compound; space group; system; method; remark; ionization potential (semilocal DFT) [eV]; electron affinity Eea calculated with a semilocal XC functional [eV]
GaAl3O6; R-3; (0001) surface; r2SCAN; from the mean of two faces 0.6 eV apart; 6.84; 1.01
K2Mo3S13; #157; (10-10) slab; r2SCAN+rVV10; a learned potential puts a cut that couldn't be used 0.07 J/m² lower; 4.91; 3.48
PtV5F24; #2; (001) slab; r2SCAN+rVV10; -; 8.56; 7.21
AgBe6Au11O24; #12; (201) slab; r2SCAN+rVV10; -; 8.08; 6.92
PbSn9O20; #10; (301) slab; r2SCAN+rVV10; -; 8.12; 6.73
N2H8ThW6S20Br8Cl6; #2; (001) slab, against: water; r2SCAN+rVV10; from the mean of two faces 0.6 eV apart; 5.50; 3.06
La2WO6; #19; (210) slab, against: InP; r2SCAN; -; 6.42; 2.71
KGaTe2; #15; (001) slab, against: water; r2SCAN+rVV10; -; 4.80; 3.14